## TiNb2Mo4 [Cm]
WC results
density of electronic states g(E) within roughly 0.4 eV on either side of the Fermi level: 0.834 states/eV per atom

## Hf<sub>3</sub>S<sub>4</sub>Se<sub>2</sub>, Br at the S position (BrS) (site 1 of 2) in a sheet, Br doping level: 8.33%
DFT-PBE results
remark: doubtful
workfunction: 4.91 eV